Simulation summary

a mean-field microkinetic model on optB88-vdW//rev-vdW-DF2 (worse than guessing on published processes) gives thermal atomic layer deposition of rhodium on Rh(111) from alternating pulses of Rh(hfac)(CO)2 and H2 (doses: 10 Pa for 2 s then 100 Pa for 10 s, with 5 s purges, hfac: hexafluoroacetylacetonate) (remark: this model missed its lab check; the model has no sink for the precursor's carbon, so any that stays limits growth; no growth of Rh, with solid C favoured; that may be false, as this functional puts deposition too far uphill) a net per-cycle Rh growth at 100 °C of 0.051 atoms/nm².